- the aqueous cleavage of the Si-Cl bond of SiH(SiH3)2-Cl (a cluster model of silicon after a halogen's etch) by F⁻, 3 further explicit waters, etchant at 1 mol/L, associative path: ωB97M-V/SMD//B3LYP-D4 (remark: this method missed its lab check; no saddle was found, so a constrained structure stands in for it) ΔG(isolated reactants → transition state 2) for cleavage of the Si–Cl bond at 25 °C -0.3 kJ mol⁻¹
- α-cristobalite SiO2(101) with 4.9 single silanols per nm², band of the Si-O stretch of OH bonded to Si (mixed with the motion of the slab's own bonds; one mode per cell) at the reacting site before the step O-SiH3* + H2O → O-SiH2(OH)* + H2 (earlier: SiH3(NiPr2) binds at O-H and loses NiPr2 as HNiPr2), 1.6 nm² cell: PBEsol average length of the stretching bonds 1.638 Å
- otherwise clean Si(001)-2×1, reaction GeH2* → GeH* + H* (decomposition of an adsorbed fragment; the group's H moves to a surface Si atom that is bonded to its site) bridging neighbouring atoms of two dimers in one row (Si and Si), 2.36 nm² cell: transition-state theory on rev-vdW-DF2//r²SCAN+rVV10 (remark: r2SCAN+rVV10 missed its lab check on barriers; a state with two lone dangling bonds may have a lower, spin-polarized form) log10 of the rate constant in s⁻¹ at 400 °C 9.7, log10 of the rate constant in s⁻¹ at 600 °C 10.4, log10 of the rate constant in s⁻¹ at 800 °C 10.9, log10 of the rate constant in s⁻¹ at 1000 °C 11.3
- sapphire (aluminum(III) oxide), Fe_i, charge 0, spin 1, about S6 symmetry, nucleus: Al with 6 O at 1.85 to 1.98 Å, 2.79 Å from the atom with the most spin, mean of 6 alike: PBEsol on HSE06 geometries aluminum-27 nuclear quadrupole coupling eQV_zz/h 1.75 MHz, Voronoi spin population of the atom -0.003 electrons
- bare (110) face of NiAl, C atom (bonded to H and 2 O, and to Ni of the surface) of intact adsorbed HCOOH, θ = 1.08 nm⁻²: r²SCAN on r²SCAN+rVV10 geometries ground-state QTAIM charge of C 0.75 e, atoms-in-molecules (AIM) charge on C with the core vacancy present and its charge counted -0.09 e, Bader electrons gained by the adsorbate upon core-hole creation (overestimates the charge transfer) 0.72
- yttrium- and gallium-doped Pca2_1 Hf0.5Zr0.5O2 with the two dopants on 6.25% and 6.25% of the cation sites respectively and 3.12% of the O sites vacant for charge compensation, σ = 0, Hf14Zr14Y2Ga2O62 SQS (one configuration), monodomain, direction 1 = longest axis, direction 3 = +P defined from the fluorite structure: PBEsol (remark: not checked against measurements) stiffness coefficient C11 330 GPa, stiffness coefficient C22 342 GPa, stiffness coefficient C33 364 GPa, stiffness coefficient C23 125 GPa, stiffness coefficient C13 108 GPa, stiffness coefficient C12 134 GPa
- gaseous Ti(SiCl3)Cl3⁺, doublet, rearranged, cation of: trichloro(trichlorosilyl)titanium: ωB97X-D3(BJ) Hirshfeld atomic charge of Ti 0.44 e, net Hirshfeld spin population at the Ti site 0.95
- reaction [CoCl2]2(g) + 2 SiH2Cl2(g) → Co2Si(s) + SiCl4(g) + 4 HCl(g): RPBE//rev-vdW-DF2 (remark: this method missed its lab check, putting depositions too far uphill) reaction energy without zero-point or thermal corrections -1.90 eV, Gibbs free energy change at 200 °C for gaseous reactants and products each at 1 bar -2.62 eV, Gibbs free energy change at 300 °C for gaseous reactants and products each at 1 bar -2.76 eV, Gibbs free energy change at 400 °C for gaseous reactants and products each at 1 bar -2.90 eV